DFT results

According to PBEsol, the (110) surface plane of ordered InTe0.5S0.5 [Pmn21] (6.3-Å-thick slab) has an ionization potential of 5.2 eV.
At the HSE06 level, the (010) surface plane of Cd5S3SeTe [Imm2] (8.5-Å-thick slab) shows an ionization potential of 5.8 eV.
At the PBEsol level, the (100) surface plane of BeCN2 [I-4m2] (5.9-Å-thick slab) shows an ionization potential of 6.1 eV.
According to PBEsol, the (100) surface of BeCdSn2As4 [I-4] (11.6 Å film) has an ionization potential of 4.7 eV.
According to TASK, the (010) surface plane of LiSeAsS [Cm] (13.2-Å-thick slab) has an ionization potential of 5.2 eV.
At the PBEsol level, a sheet of MoTe2 shows an ionization potential of 4.9 eV.
According to r2SCAN, the (010) surface plane of Zn5S2SeTe2 [Cm] (4.0-Å-thick slab) has an ionization potential of 6.0 eV.
According to r2SCAN, the (010) surface plane of Cd2BeMgTe4 [Cm] (11.0-Å-thick slab) has an ionization potential of 5.6 eV.
According to HSE06, a sheet of Sn5Ge3O8 [Pmm2] (1 layer) has an ionization potential of 5.1 eV.
At the BEEF-vdW level, the (010) surface of PbCuF4 [C2/m] (11.5 Å film) (remark: doubtful: the cells may differ in a second way, such as a distortion that only some of them made, so their differences needn't come from the stated change) shows an ionization potential of 7.5 eV.
At the r2SCAN level, the (11-20) surface of Ca2Au2PSb [P3m1] (4.4 Å film) shows an ionization potential of 3.7 eV.
According to HSE06, a neutral Bi monovacancy (VBi) in a sheet of Bi2CaS4 (28-site supercell) (remark: doubtful) has an ionization potential of 6.4 eV.
According to LDA, a sheet of LaAt3 has an ionization potential of 5.8 eV.
At the TASK level, the (110) surface plane of Ga3N2P [Cmc21] (10.2-Å-thick slab) shows an ionization potential of 5.9 eV.
At the TM level, a substitutional S impurity at the Se site (SSe) in a sheet of AgScP2Se6 (1 in every 18 substituted) shows an ionization potential of 5.8 eV.
At the r2SCAN+rVV10 level, the (11-20) surface plane of Al3GaP2As2 [P3m1] (9.8-Å-thick slab) shows an ionization potential of 5.7 eV.
According to LDA, the (100) surface plane of MoCs2OBr5 [I4mm] (7.5-Å-thick slab) has an ionization potential of 5.4 eV.
According to HSE06, the (001) surface plane of GeO2 [Pnma] (12.2-Å-thick slab) has an ionization potential of 8.4 eV.
At the optB86b-vdW level, the (110) surface plane of Pb3SSeTe [C2/m] (12.4-Å-thick slab) shows an ionization potential of 4.8 eV.
At the HSE12s+SOC level, the (110) surface plane of Ga2AsBi [I-42d] (10.6-Å-thick slab) shows an ionization potential of 4.6 eV.
According to HSE06, the (110) surface plane of M-fergusonite NbLuO4 (9.3-Å-thick slab) has an ionization potential of 6.5 eV.
At the r2SCAN+rVV10+SOC level, a sheet of In3BiSb2Te9 [Cm] (2-layer-thick film) (remark: doubtful) shows an ionization potential of 5.3 eV.
At the LDA+U level, a sheet of CrGe2F6 [P-1] (layer count 1) shows an ionization potential of 5.3 eV.
According to r2SCAN+D3(BJ), the (001) surface plane of HfCu2SSe2 [C2/m] (19.9-Å-thick slab) has an ionization potential of 4.6 eV.